{"formula": "gallium(III) sulfide", "sg": "R-3m, #166", "xc": "HSE06", "mean mass of the heavier carrier in HSE06 [mₑ]": 0.77, "contrast between the electrons' and the holes' directions in HSE06": 12.0}